formula  case  functional  piezoelectrically stiffened longitudinal sound velocity along the c axis [km s⁻¹]
wurtzite AlN with Ca on 8.33% of the cation sites and Ge on 8.33% of the cation sites  stress-free, one quasi-random Al40Ca4Ge4N48 cell  hybrid DFT (HSE06)  10.07